V2W3O12 (space group Pbcn) by hybrid DFT (HSE06) -> theoretical energy band gap 2.46 eV
HgSnS2 (space group Amm2) by rVV10 -> theoretical energy band gap 0.00 eV